Computed values

Zn$_2$OCl$_2$ (P-3m1); SevenNet-0+D3(BJ) (machine-learned potential); elastic constant C11: 95.83 GPa; elastic constant C12: 95.67 GPa; elastic constant C13: 19.51 GPa; elastic constant C33: 49.46 GPa; elastic constant C44: 12.70 GPa
Ta$_2$V$_2$CN (P3m1), on the lattice of Ta2Nb2CN; GGA-PBEsol; resistivity times mean free path, ρλ (along c): 15.44 10⁻¹⁶ Ω m²
Ru$_2$O$_5$ (C2/m); GGA-PBEsol (remark: without LO-TO splitting); highest zone-center phonon: 805 cm-1
wurtzite MgTe, -1.5% biaxial strain in the (0001) plane; MVS; calculated smallest direct gap: 4.050 eV [lab value: unstrained MgTe (β, wurtzite, P63mc): band gap = 3.49 eV (direct)]